Calculated properties

M-type YTaO$_{4}$
functional: HSE06, of the electrons alone, at long wavelengths
refr. index: 2.019
optical birefringence: 0.116

CuC4N3 (C2/c)
functional: r2SCAN, of the electrons alone, at long wavelengths
refr. index: 1.956
optical birefringence: 0.571

As$_{2}$SeS$_{2}$ (Cmc2$_{1}$, #36)
functional: r2SCAN, of the electrons alone, at long wavelengths
refr. index: 2.683
optical birefringence: 0.341
experiment: As2SeS2 (amorphous): refractive index 2.55 (at 1550 nm)

Li$_{3}$BN$_{2}$ (C2/m, #12)
functional: r2SCAN, of the electrons alone
refr. index: 1.906
optical birefringence: 0.304

CsBiO2 (P21/c)
functional: r2SCAN, of the electrons alone
refr. index: 1.992
optical birefringence: 0.178

Al$_{3}$AsO$_{6}$ (R$\bar{3}$, #148)
functional: r2SCAN, of the electrons alone, at long wavelengths
refr. index: 1.783
optical birefringence: 0.062

CsCu3Se2 (P-3m1)
functional: r2SCAN, of the electrons alone, at long wavelengths
refr. index: 2.247
optical birefringence: 0.448

NaCuSe (sodium copper selenide) (P6$_{3}$/mmc, #194)
functional: HSE06+D3, of the electrons alone, at long wavelengths
refr. index: 2.498
optical birefringence: 0.445

MnTiO$_{3}$ (manganese titanium oxide) (R3c, #161)
functional: PBE+U, of the electrons alone, at long wavelengths
refr. index: 2.426
optical birefringence: 0.208
experiment: MnTiO3 (pyrophanite): refractive index 2.48 (at 589 nm, anisotropic crystal); MnTiO3 (pyrophanite, R-3): size of the birefringence 0.27 (at 589 nm)

BeCN$_{2}$ (R3m, #160)
functional: r2SCAN, of the electrons alone
refr. index: 1.871
optical birefringence: 0.543

SnP$_{4}$F$_{2}$ (Pm, #6)
functional: r2SCAN, of the electrons alone, at long wavelengths
refr. index: 2.929
optical birefringence: 1.213

Bi$_{2}$AcO$_{4}$Cl (P4/mmm, #123)
functional: r2SCAN, of the electrons alone
refr. index: 2.281
optical birefringence: 0.202